First-principles data

Calculations on a defect pair of silicon substituting for hafnium and niobium substituting for hafnium in m-hafnia (charge 0, spin 1/2, about C1 symmetry, nucleus: Hf with 7 O at 2.06 to 2.24 Å, 3.42 Å from the atom with the most spin) with r2SCAN on HSE06 geometries yield a spin density integrated over the atom's Voronoi cell of 0.007 electrons.
With DD-PBE0 on HSE06 geometries, we obtain for technetium substituting for silicon in 4H-silicon carbide (4H polytype, charge 0, spin 1/2, on the quasi-cubic site of Si, about C1 symmetry, nucleus: Si with 4 C at 1.87 to 1.89 Å, 3.12 Å from the atom with the most spin) a spin density integrated over the atom's Voronoi cell of 0.015 electrons.
With PBEsol on HSE06 geometries, we obtain for a defect pair of silicon substituting for aluminum and chlorine substituting for oxygen in corundum (aluminum oxide) (charge +1, spin 1/2, about C1 symmetry, nucleus: Cl with 3 Al at 2.12 to 2.23 Å and 1 Si at 2.38 Å, part of the defect, 2.38 Å from the atom with the most spin) (remark: this charge is never the stable one) a spin density integrated over the atom's Voronoi cell of 0.106 electrons.
With r2SCAN on HSE06 geometries, we obtain for a defect pair of tantalum substituting for hafnium and scandium substituting for hafnium in HfZrO4 (HZO) [#7] (polar orthorhombic phase, Hf and Zr in alternate (001) planes, charge -1, spin 1/2, about C1 symmetry, nucleus: Hf with 7 O at 2.04 to 2.27 Å, 3.79 Å from the atom with the most spin) a spin density integrated over the atom's Voronoi cell of 0.006 electrons.
With r2SCAN on HSE06 geometries, we obtain for Pd on Ga's site in zinc-blende GaAs [F-43m] (charge -1, spin 1, about C3v symmetry, nucleus: As with 4 Ga at 2.44 to 2.45 Å, 6.25 Å from the atom with the most spin, mean of 3 alike) (remark: the ground state is unsure; sensitive to the k-mesh) a spin density integrated over the atom's Voronoi cell of 0.014 electrons.
With DD-PBE0 on HSE06 geometries, we obtain for a defect pair of a missing oxygen atom and titanium substituting for zirconium in baddeleyite (zirconium dioxide) (charge +1, spin 1/2, on the O site with 3 Zr at a mean 2.09 Å, about C1 symmetry, nucleus: Zr with 7 O at 2.07 to 2.31 Å, 3.34 Å from the atom with the most spin) a spin density integrated over the atom's Voronoi cell of 0.003 electrons.
Calculations on S on Si's site next to interstitial N in diamond cubic Si [Fd-3m] (charge 0, spin 1/2, about Cs symmetry, nucleus: Si with 4 Si at 2.36 to 2.37 Å, 3.8 Å from the atom with the most spin, mean of 2 alike) with DD-PBE0 on HSE06 geometries (remark: the cell is far too small for this state) yield a spin density integrated over the atom's Voronoi cell of 0.015 electrons.
Calculations on vanadium at an interstitial site in Ge (germanium) (at the measured lattice, charge +1, spin 2, about Td symmetry, nucleus: Ge with 4 Ge at 2.45 to 2.51 Å and 1 V at 2.85 Å, 2.85 Å from the atom with the most spin, mean of 6 alike) with DD-PBE0 on HSE06 geometries (remark: a mean over unlike nuclei or directions) yield a spin density integrated over the atom's Voronoi cell of 0.071 electrons.
With HSE06, we obtain for F on O's site next to Si on La's site in hexagonal La2O3 [P-3m1] (charge +1, spin 1/2, on the O site with 6 La at a mean 2.73 Å, about C1 symmetry, nucleus: F with 5 La at 2.55 to 2.89 Å, part of the defect, 2.73 Å from the atom with the most spin) (remark: this charge is never the stable one; the cell is far too small for this state) a spin density integrated over the atom's Voronoi cell of 0.002 electrons.